Calculated properties

Ba₂C₄MgO₁₀ (space group P1̄) was studied in PBE0, where its formation energy equals -2.08 eV per atom. O₆ReSr₂Ti (space group I4/m) was studied in DFT-r2SCAN, where its formation energy equals -2.90 eV per atom. Within DFT-r2SCAN, Fe₄P₂Th (space group P4₂/mnm) is found to have a formation energy of -0.59 eV per atom. Within DFT-HSE06, LaAsS (space group Pnma) is found to have a formation energy of -1.85 eV per atom.